r2SCAN+rVV10 gives CsRbPuBr6 in P-31c a Pu-site μ_spin magnitude (incl. SOC) of 3.81 Bohr magnetons and a total spin magnetic moment with spin-orbit coupling of 3.86 μB per formula unit.

DFT-r2SCAN gives Hf6FeIn2 in P-62m a Fe-site μ_spin magnitude (incl. SOC) of 1.35 Bohr magnetons.

r2SCAN+U gives orthorhombic WPuTlO₆ in Imma a Pu-site μ_spin magnitude (incl. SOC) of 2.57 Bohr magnetons and a total spin magnetic moment with spin-orbit coupling of 2.84 μB per formula unit.

r2SCAN+rVV10 predicts that rhombohedral PaY₃Rb₃Se₈ in R3̄m has a Pa-site μ_spin magnitude (incl. SOC) of 0.88 Bohr magnetons.

DFT-r2SCAN gives tetragonal Ir₅Ni₄Ta₄ in I4/m a Ni-site μ_spin magnitude (incl. SOC) of 0.31 Bohr magnetons and a total spin magnetic moment with spin-orbit coupling of 1.38 μB per formula unit.

DFT-r2SCAN gives rhombohedral Zn₉Hf₂Ca in R3̄m a Hf-site μ_spin magnitude (incl. SOC) of 0.40 Bohr magnetons and a total spin magnetic moment with spin-orbit coupling of 1.57 μB per formula unit.

r2SCAN+U+rVV10 predicts that monoclinic V₃Tl₂Br₈ in C2/m has a V-site μ_spin magnitude (incl. SOC) of 2.57 Bohr magnetons and a total spin magnetic moment with spin-orbit coupling of 3.00 μB per formula unit.

r2SCAN+U predicts that ScWF6 in R-3 has a W-site μ_spin magnitude (incl. SOC) of 1.50 Bohr magnetons.